Crystal & Case & Functional & Result \\
\hline
product complex of the gas-phase protolysis Ir(EtCp)(CO)2 + HCl → IrCl(CO)2 + EtCpH & singlet; EtCpH: 1-ethylcyclopentadiene & ωB97X-D3(BJ) & r(Ir–C) of the scissile bond 2.28 angstrom; Mayer bond index of the Ir-C bond that the reaction cleaves 0.84; r(H–Cl) of the scissile bond 4.97 angstrom; Mayer bond index of the H-Cl bond that the reaction cleaves 0.00; Ir–Cl distance (bond formed in the reaction) 2.33 angstrom; Ir-Cl Mayer bond order (bond formed by the reaction) 0.72 \\
the transition state of the gas-phase ligand exchange Ir(CH2CHCHCH2)Cp + Al(CH3)3 → Ir(CH2CHCHCH2)(CH3) + Al(CH3)2Cp & singlet path, step 1 of 2 & ωB97X-D3(BJ) & r(Ir–C) of the scissile bond 2.18 angstrom; Mayer bond index of the Ir-C bond that the reaction cleaves 1.45; r(Al–C) of the scissile bond 2.00 angstrom; Mayer bond index of the Al-C bond that the reaction cleaves 0.93; Ir–C distance (bond formed in the reaction) 2.75 angstrom; Ir-C Mayer bond order (bond formed by the reaction) 0.17 \\
TS for the homogeneous vapor-phase exchange of ligands that converts Ir(CH2CHCH2)(CO)3 and Zn(C2H5)2 into Ir(C2H5)(CO)3 and Zn(CH2CHCH2)(C2H5) & on the singlet surface & ωB97X-D3(BJ) & length of the breaking Ir–C bond 2.15 angstrom; MBO(Ir–C) for the breaking bond 0.77; length of the breaking Zn–C bond 2.00 angstrom; MBO(Zn–C) for the breaking bond 0.91; length of the developing iridium–carbon bond 3.02 angstrom; forming-bond Ir-C Mayer BO 0.08 \\
transition state of the gas-phase protolysis Ir(CH2CHCHCH2)Cp + HCl → Ir(CH2CHCHCH2)Cl + CpH & on the singlet surface & ωB97X-D3(BJ) & length of the breaking Ir–C bond 2.27 angstrom; MBO(Ir–C) for the breaking bond 0.98; length of the breaking H–Cl bond 1.43 angstrom; MBO(H–Cl) for the breaking bond 0.64; length of the developing iridium–chlorine bond 2.45 angstrom; forming-bond Ir-Cl Mayer BO 0.42 \\